First-principles data

* monoclinic W<sub>2</sub>MoGeSi<sub>5</sub> (#8), neutral Si on the W site (next to 1 Ge and 9 Si), 27-atom cell, μ<sub>i</sub> = μ<sub>i</sub>(pure element): DFT (PBEsol) (remark: doubtful: it includes the strain energy of another functional's geometry) E<sub>form</sub> 4.18 eV
* rhombohedral tetraindium tritelluride (#166), In-site Sb (next to 6 Te), substituted fraction x = 1/16: r2SCAN meta-GGA (remark: doubtful) DOS within ~0.4 eV of E<sub>F</sub> 0.377 states/eV per atom
* rhombohedral ordered Sn<sub>0.5</sub>Ge<sub>0.5</sub>S<sub>0.5</sub>Te<sub>0.5</sub> (#160): DFT (PBE) (remark: doubtful: it includes the strain energy of another functional's geometry) formation energy per atom -0.22 eV atom⁻¹
* Ni2Au3Al3 (P4mm), (110) surface, 11.5 Å film: DFT (PBE) DOS within ~0.2 eV of E<sub>F</sub> 0.443 states/eV per atom